Computed values

We ran optPBE-vdW on a (100) slab of francium rubidium bromide (Fr4RbBr5) [Immm] (10.2 Å thick film) and found that its electron affinity is 2.20 eV.
We ran MGGAC on BGa3N2P2(11-20) surface [P3m1] (8.3 Å thick film) and found that its electron affinity is 4.02 eV.
When a two-dimensional (2D) nanosheet of GaTe (gallium telluride) [R-3m] (1 layer thick) is calculated with DFT-LDA, the electron affinity is 4.11 eV.
When ordered GaP0.2As0.4Sb0.4(010) surface [Cm] (8.2 Å thick film) is calculated with DFT-LDA, the electron affinity is 4.19 eV.
When ordered InCl0.6I0.4(100) surface [C2/m] (19.0 Å thick film) is calculated with HSE, the electron affinity is 3.21 eV.
We ran HSE on a (010) slab of bismuth indium selenide (Bi3InSe6) [P2_1/m] (4.1 Å thick film) and found that its electron affinity is 4.16 eV.
When a (110) slab of CuInS2 (copper indium sulfide) [Pnma] (9.2 Å thick film) is calculated with HSE, the electron affinity is 4.54 eV. Measurements on CuInS2 (chalcopyrite, I-42d) find an electron affinity of 4.04 eV.
We ran DFT-LDA on a two-dimensional (2D) nanosheet of Ga6SeTe5 [Cm] (1 layer thick) (remark: doubtful) and found that its electron affinity is 3.92 eV.
When a (010) slab of thallium nickel oxide (TlNi3O6) [C2/m] (8.4 Å thick film) is calculated with r²SCAN, the electron affinity is 5.42 eV.
When a (100) slab of lead cadmium sulfide (Pb2CdS3) [Imm2] (10.6 Å thick film) is calculated with rev-vdW-DF2, the electron affinity is 4.39 eV.
We ran HSE on the point defect V_Sn⁰ in a sheet of tin platinum oxide (SnPtO4) (simulation box of 36 atoms) and found that its electron affinity is 7.02 eV.
When the (010) surface of TiSi3C4 [Cm] (4.7 Å film) is calculated with r²SCAN, the electron affinity is 4.41 eV.
We ran r2SCAN+D3(BJ)+SOC on the (010) surface of FrLi2As [Pmmn] (17.6 Å film) and found that its electron affinity is 1.76 eV.
We ran r2SCAN+D4+SOC on a two-dimensional (2D) nanosheet of BrH2Lu [R-3m] (2 monolayers) and found that its electron affinity is 3.04 eV.
When a (100) film of Sc5SbSe5 (about 12 Å thick (on the ordered crystal's own axes), with Bi for the outermost Sc) is calculated with r²SCAN, the electron affinity is 3.79 eV.
We ran r²SCAN on a (100) slab of TlIO4 (thallium periodate) [I4_1/a] (8.8 Å thick film) and found that its electron affinity is 4.96 eV.
When a (100) slab of cesium gold hydride (Cs2AuH5) [I4mm] (15.5 Å thick film) is calculated with WC, the electron affinity is 1.59 eV.
When a (0001) slab of magnesium manganese fluoride (MgMn2F6) [R-3] (10.1 Å thick film) is calculated with r2SCAN+rVV10, the electron affinity is 3.15 eV.
We ran N12 on a sheet of WMo4S4Se6 [Cm] (1 layer) (remark: doubtful) and found that its electron affinity is 3.90 eV.
We ran HSE on the (10-10) surface of NaICl2 [P63/mmc] (15.2 Å film) and found that its electron affinity is 4.29 eV.
When a (110) slab of sodium copper carbide (NaCuC2) [P4/mmm] (15.8 Å thick film) is calculated with HISS, the electron affinity is 3.63 eV.
When the (010) surface of Y3Sc2InN6 [Cmmm] (21.3 Å film) is calculated with HSE, the electron affinity is 2.55 eV.
We ran PBEsol+U on a (100) slab of calcium hafnium vanadium oxide (CaHfV2O8) [I-4m2] (3.5 Å thick film) and found that its electron affinity is 3.98 eV.
When ordered In0.8Ga0.2As(11-20) surface [R3m] (4.2 Å thick film) is calculated with HSE, the electron affinity is 3.32 eV.